Simulation summary

compound; theory; nuclear memories per centre; Ramsey time T2* [µs]; Hahn-echo time T2 [ms]
NV⁻ center in diamond with 0.8% ¹³C under (+1.5, −0.5, 0)% strain; VASP (PBE) and PyCCE; 0.238; 3.05; 1.23